Computed values

Q: What does HSE06 give for Ga on Hf's site near the interface of amorphous HfO2 on amorphous In3GaZn2O8 (1.2 Å into the amorphous HfO2 from interface 2, at a site bonded to 6 O) (remark: one site in one model; involves a charge at which the stack's own anions bond to each other; this method missed its lab check)?
A: The transition level above valence band of amorphous In3GaZn2O8 (+1/-1) is 1.70 eV, the transition level below conduction band of amorphous In3GaZn2O8 (+1/-1) is 0.57 eV, the transition level above valence band of amorphous HfO2 (+1/-1) is 1.65 eV and the transition level below conduction band of amorphous HfO2 (+1/-1) is 3.91 eV.